crystal, symmetry, case, functional, remark, result
the gas-phase reaction Hf(NH2)(NMe2)3 → Hf(NMe2)3 + NH2, -, -, CCSD(T)//PBE0-D3(BJ), not checked against measurements, bond strength as the dissociation enthalpy at T = 298 K 442.0 kJ mol⁻¹
short-circuited Mo(110)/Pca2_1-Hf0.5Zr0.5O2(001)/Mo(110) heterostructure, -, "8 cation planes thick, ordered alloy, bcc Mo strained to fit the film, abrupt single-domain model, polarization counted from cubic fluorite, with Nb in place of all the outermost cations and 1/2 O added for each outermost cation at its top interface, polarized away from the top interface", r2SCAN+rVV10, not checked against measurements, electron barrier shift ΔΦ_e at the upper interface (nonstoichiometric minus stoichiometric) 0.45 eV
F-doped silicon oxide (SiOF) with 7 at.% F (amorphous Si36F8O68 model), -, "reaction Si-F + H2O → Si-OH + HF of one molecule with one Si-F bond, at one 1.58 Å bond picked for a low product, with the attacked Si bonded to 1 F and 3 O, and the leaving F to 1 Si, with the molecule beside it, before it reacts", r2SCAN+rVV10, the glass is a bond-switching model, "Si(attacked)–F(leaving) distance 1.59 Å; Si(attacked)–O(molecule) distance 4.73 Å; O–H distance (O from the molecule, H the transferred atom) 0.97 Å; d(F_leaving–H_transferred) 3.63 Å"
a-Si3N4 with 4.3 NH2/nm² and 4.3 NH/nm², -, "reaction Mo(CO)6 → Mo(CO)5* + CO at a full inhibitor layer of pivalic acid (bound by tBuCOOH + NH2* → C5H9O2* + NH3; 3.4 per nm²), 1.16 nm² cell, gas at 10 Pa", transition-state theory on optB88-vdW//r2SCAN+rVV10, "not checked against measurements; from a constrained structure, not a true saddle; its edge-sharing tetrahedra may be unusually reactive; one patch of a glass that a learned potential made; the final products' energy is unknown; the slab has a lower form; with estimated vibrations", "log10 of the site-normalized net reaction rate in s⁻¹ at 150 °C, with competing channels neglected -67.0; log10 of the site-normalized net reaction rate in s⁻¹ at 250 °C, with competing channels neglected -54.3; log10 of the site-normalized net reaction rate in s⁻¹ at 350 °C, with competing channels neglected -45.6"
the reaction 1/2 [RuCl2(CO)3]2(g) + SiH4(g) → Ru(s) + SiCl2(g) + 3 CO(g) + 2 H2(g), -, -, RPBE//rev-vdW-DF2, "this method missed its lab check, putting depositions too far uphill", "reaction energy (electronic) 2.56 eV; ΔG_rxn (200 °C, each gas at 1 bar) -0.81 eV; ΔG_rxn (300 °C, each gas at 1 bar) -1.44 eV; ΔG_rxn (400 °C, each gas at 1 bar) -2.07 eV"
"CoCp(CO)2 adsorbed on bare α-quartz SiO2(0001), closed by siloxane bridges", -, "coverage 0.70 per nm², intact", r2SCAN+rVV10, -, minimum nonbonded Co(ads)···Si(surf) distance 3.98 Å; largest Co-C bond length change upon adsorption 0.028 Å; largest Δr(C–C) upon adsorption 0.019 Å
diamond cubic Si, Fd-3m, "B on Si's site next to interstitial Fe, charge 0, spin 3/2, about C3v symmetry, nucleus: B with 4 Si at 2.07 to 2.13 Å and 1 Fe at 2.26 Å, part of the defect, 2.26 Å from the atom with the most spin", r2SCAN on HSE06 geometries, in a test radical the isotropic part was over 25% off the all-electron value, isotropic ¹¹B hyperfine coupling constant -1.87 MHz; axial part b of the boron-11 hyperfine tensor (where A∥ = a + 2b) 0.81 MHz
cubic C, Fd-3m, "Cu on a lattice site, charge +1, spin 1, about C3v symmetry, nucleus: C with 3 C at 1.49 to 1.52 Å and 1 Cu at 1.79 Å, 1.79 Å from the atom with the most spin, mean of 3 alike", HSE06 hybrid DFT, -, principal ¹³C hyperfine coupling constant of smallest magnitude 5.99 MHz; intermediate-magnitude principal value of the ¹³C hyperfine tensor 7.32 MHz; principal ¹³C hyperfine coupling constant of largest magnitude 74.3 MHz; core-polarization contribution to the ¹³C isotropic hyperfine coupling constant -27.0 MHz
"InGaZnO4 (amorphous, low density, 5.24 g/cm³)", -, "O atom (of a hydroxyl; neighbours Ga at 1.88 Å (which has 4 O), Zn at 1.93 Å (4 O); H at 1.005 Å; 1.0 Å from the defect) at interstitial H (charge +1; as a hydroxyl; nearest metals Ga at 2.5 Å, Zn at 2.5 Å, Zn at 2.9 Å, In at 3.1 Å and In at 3.4 Å)", r2SCAN with half a core hole, such values missed their lab check; a learned potential made the glass, O K-edge XAS onset shift vs. the same atom in the defect-free structure 2.05 eV; shift in the center of gravity of the O K-edge absorption relative to the same atom without the defect 1.41 eV
"substrate-free HfO2 film with a thickness of 8 cation layers, cut parallel to the (101) plane of the polar Pca21 crystal", -, "polar axis c, with 1 H2O taken up on each face per 36 Å² cell", r2SCAN+rVV10, not checked against measurements, parent bulk phase energy with the monoclinic (P21/c) bulk set to zero 44.8 meV per cation
"near-interfacial V_O defect containing 2 added H atoms, a-HfO2 on a-InGaZnO4", -, 0.8 Å into the amorphous InGaZnO4 from interface 1, HISS, one site in one model; shallow levels aren't counted; the passivant doesn't stay bonded at the defect; includes a wider rearrangement of the stack, "q(E_F = E_VBM), a-InGaZnO4 4 e; charge state of lowest formation energy at the conduction band minimum of amorphous InGaZnO4 2 e"
COOH(a) → COH(a) + O(a) on the W(110) facet, -, -, r2SCAN+rVV10//rev-vdW-DF2, not checked against measurements, ΔE of reaction with adsorbates at infinite separation -1.83 eV
"N-covered Mo(100) at a coverage of 2.5 N atoms/nm², starting from the clean surface", -, "removal of one surface atom as Mo(g), 0.79 nm² cell", rev-vdW-DF2//r2SCAN+rVV10, not checked against measurements; an upper bound; r2SCAN+rVV10's magnetism here may be an artefact, "lowest removal energy found among the sites, with any ligands supplied by the surface 7.34 eV"
gas-phase dissociative electron attachment e⁻ + GaMe2(dmae) → GaMe(dmae)⁻ + CH3, -, dmae: 2-dimethylaminoethoxo, ωB97M-V//ωB97X-D3(BJ), not checked against measurements, thermochemical onset at 0 K 2.41 eV
"bare Ge(100), with buckled dimers (p(2×2))", -, "C atom (in C9H24HfN3; bonded to 3 H and N; one of 3 alike) of the adsorbed product of the step Hf(NEtMe)4 → Hf(NEtMe)3* + NEtMe*, coverage 0.78 per nm²", HSE06 ΔSCF on r2SCAN+rVV10 geometries, "its lab check passed, but had no case like this; the product may have lower forms", C 1s XPS peak position on a binding-energy scale zeroed at the adsorbate-free surface's vacuum level and calibrated with one measured line 290.54 eV
the reaction Ru(Me-amd)* → Ru* + Me-amd* on Al-terminated RuAl(100), -, "Me-amd: N,N'-dimethylacetamidinate", rev-vdW-DF2, this method puts whole depositions too far uphill, ΔE of reaction with adsorbates at infinite separation -0.82 eV
SiO2 (amorphous) on MoS2 (monolayer), -, O atom (bonded to 2 Si at 1.63 to 1.64 Å with an angle of 118°; 1.8 Å into the amorphous SiO2 from the interface) in a stack, r2SCAN ΔSCF on HSE06+D3(BJ) geometries, atoms' shifts narrowly missed their lab check; one small model of the interface, O 1s core-level shift with respect to the mean binding energy in the a-SiO2 interior -0.32 eV
InGaZnO4 (R3m) with Hf on 6.25% of the In sites (7.7×10²⁰ cm⁻³), -, "crystal with Ga and Zn in separate layers, periodic array of neutral dopants, at the undoped r2SCAN lattice, site symmetry 3m, no spin-orbit coupling", r2SCAN meta-GGA, "not checked against measurements; another form is close in energy, and other methods may prefer it", "change in VBM energy due to doping, with the host atom cores as reference 0.004 eV; unfolded weight at the valence band edge E_v 99 %; Hf character of the VBM 0.0 %; ΔE_CBM (doped minus undoped, host cores aligned) 0.025 eV; fraction of spectral weight preserved at the conduction band edge 99 %; proportion of the CBM wavefunction residing on Hf 0.7 %"
electron-impact ion-pair formation from gas-phase ZnH(NiPr2) yielding ZnH⁻ and rearranged NiPr2⁺, -, -, B2GP-PLYP-D3(BJ)//ωB97X-D3(BJ), not checked against measurements, thermochemical onset at 0 K 7.49 eV
TeBr⁺ + H dissociation pathway of isolated TeHBr⁺, -, -, ωB97M-V//ωB97X-D3(BJ), not checked against measurements, ΔE_diss(0 K) 2.49 eV
interstitial O in amorphous In-Ga-Zn oxide (In:Ga:Zn = 4:1:1), -, "at a site where it rests at charge 0 as a peroxide ion, with O bonded to In at 2.22 Å, In at 2.30 Å, In at 2.30 Å, and O bonded to In at 2.16 Å, In at 2.17 Å, Fermi level at the conduction band minimum, against ½O2", HISS, "a learned potential made the glass; not checked against measurements, and a related check on crystals missed; a single hole may be bound too weakly; one site in one model; includes a lasting rearrangement of the glass", ΔE_f (charge -1) -0.05 eV
"In-Ga-Zn oxide (amorphous, 3:1:2 metal atomic ratio)", -, "O atom (bonded to 2 In and 2 Zn; 3.65 Å from the defect) at an O vacancy (charge +2; the missing O was bonded to 3 In and 1 Ga; nearest metals Ga at 2.2 Å, In at 2.3 Å, In at 2.4 Å, In at 2.5 Å and Zn at 3.2 Å)", r2SCAN meta-GGA, "not checked against measurements; a learned potential made the glass; without the cell's charged background, about 0.2 eV higher per unit of positive charge; with the core hole its sign may differ", initial-state O 1s core-level binding energy shift relative to the O average in the defect-free film -0.07 eV; initial-state oxygen 1s core-electron binding energy minus that of the same atom without the defect 0.23 eV
isolated neutral Be–Bi atom pair, -, lowest electronic state found, scalar-relativistic r2SCAN, -, energy of the HOMO with the atoms 0.15 Å apart -2.28 eV; energy of the HOMO with the atoms 0.2 Å apart -2.30 eV; energy of the HOMO with the atoms 0.25 Å apart -2.34 eV; energy of the HOMO with the atoms 0.3 Å apart -2.47 eV; energy of the HOMO with the atoms 0.35 Å apart -2.74 eV; energy of the HOMO with the atoms 0.4 Å apart -2.89 eV
ferroelectric o-phase (Pca21) HfO2 (001) layer between two grounded O-terminated RuO2 (100) contacts, -, "8 cation planes thick, rutile RuO2 strained to fit the film, abrupt single-domain model, polarization counted from cubic fluorite", r2SCAN+rVV10, not checked against measurements, average out-of-plane polar cation–anion displacement in the bulk 0.29 Å
bare Co(0001), -, "ordered monolayer of the phosphonic acid C12H27O3P (R-PO(OH)2 → RPO3* + H2, R = dodecyl), 4.76 molecules per nm², 1 per cell", optB88-vdW on rev-vdW-DF2 geometries, this kind of calculation missed its lab check; such changes were mostly too negative; noisy by about 0.05 eV, change in work function after coating (Δφ) -1.78 eV
amorphous In-Zn oxide (In:Zn = 1:1), -, "O atom (bonded to 4 In; 3.37 Å from the defect) at interstitial H (charge -1; as H on metal; nearest metals Zn at 1.6 Å, In at 1.9 Å, Zn at 2.4 Å, Zn at 2.7 Å and In at 2.8 Å)", HSE06 on r2SCAN geometries, such values missed their lab check; a learned potential made the glass; usually not the lowest form at this charge, nuclear quadrupole coupling constant C_Q of ¹⁷O 3.13 MHz
Bi–S bond in gas-phase BiS, -, -, PBE0-D3(BJ)//ωB97X-D3(BJ), not checked against measurements, BDE(0 K) 3.37 eV
"indium gallium oxide (amorphous, 3 In per 1 Ga)", -, "O atom (neighbours Ga at 2.02 Å (which has 4 O), In at 2.16 Å (5 O), In at 2.22 Å (5 O), In at 2.26 Å (5 O); 2.65 Å from the defect) at an O vacancy (charge +1; the missing O was bonded to 4 In; nearest metals In at 2.2 Å, In at 2.3 Å, In at 2.3 Å, In at 2.4 Å and In at 3.6 Å)", r2SCAN meta-GGA, a learned potential made the glass; it may ionize in a larger cell; this form is never the stable one in HSE06, site-projected s spin magnetisation (PAW sphere) 0.007 electrons; p-orbital spin population in the atom's PAW sphere 0.033 electrons
OH-terminated amorphous TiO2 (4.1 OH nm⁻²), -, "ethanol adsorbed, 1.46 nm² cell, gas at 10 Pa", transition-state theory on ωB97M-V//r2SCAN+rVV10, not checked against measurements; one patch of a glass that a learned potential made, "log10(equilibrium coverage) of the molecularly adsorbed species at 250 °C, as a fraction of sites and with reactions neglected -2.6"
clean W(110) vs. a-Si3N4 bearing 4.3 NH2/nm² and 4.3 NH/nm², -, "initial uptake of tetrakis(dimethylamido)molybdenum after the inhibitor acetylacetone (enol) (100 Pa; a full layer wherever it stays), precursor at 10 Pa", transition-state theory on rev-vdW-DF2//r2SCAN+rVV10 (no better than guessing on published processes), "this method missed its lab check on sticking probabilities; first steps on ideal surfaces, not a film's selectivity; one patch of a glass that a learned potential made; the reference surface relaxed to a lower form; the slab has a lower form; this approach missed its lab check on selectivity", log10 of the uptake selectivity for W(110) over Si3N4 (ratio of rates) at 150 °C -16.7; log10 of the uptake selectivity for W(110) over Si3N4 (ratio of rates) at 250 °C -14.2; log10 of the uptake selectivity for W(110) over Si3N4 (ratio of rates) at 350 °C -12.4
gaseous PhCOOH, -, name: benzoic acid, B2GP-PLYP-D3(BJ)//ωB97X-D3(BJ), -, IP_vert 9.62 eV; adiabatic IP 9.37 eV; EA (adiabatic) 0.06 eV
"TiO2:Ca (rutile, 1 Ca_Ti + 1 V_O in 16 f.u.)", -, "lowest arrangement found, stress-free, space group Fmm2", r2SCAN+rVV10, not checked against measurements; the rutile cell can't hold a distortion that may lower it, ECN of Ca 6; maximum Ca displacement from the ideal position 0.15 Å; maximum O displacement from the ideal position 0.40 Å